Simulation summary

Calculations on Ga on Hf's site near the interface of amorphous HfO2 on amorphous InGaZn4O7 (0.4 Å into the amorphous HfO2 from interface 2, at a site bonded to 7 O) with HSE (remark: one site in one model; a metastable level; this method missed its lab check; includes rebonding) yield an unrelaxed trap level (0 → -1, initial-state geometry) above the valence band top of amorphous InGaZn4O7 of 2.78 eV, a Franck-Condon shift in the final state of the 0 → -1 charge transition of 1.66 eV and a mass-weighted distortion ΔQ (0/-1) of 9.4 amu^½ Å.
With HSE, we obtain for near-interfacial O_i defect in an a-Al2O3/a-InGaZn4O7 stack (6.7 Å from interface 1 on the amorphous InGaZn4O7 side, 2 O neighbours at q = +2, 1 Ga, 1 In and 2 Zn neighbours at q = -2) (remark: one site in one model; a metastable level; the glass itself may hold the carrier; this method missed its lab check; includes rebonding) an unrelaxed trap level (+1 → 0, initial-state geometry) above the valence band top of amorphous InGaZn4O7 of 2.69 eV, a Franck-Condon shift in the final state of the +1 → 0 charge transition of 1.85 eV and a mass-weighted distortion ΔQ (+1/0) of 15.6 amu^½ Å.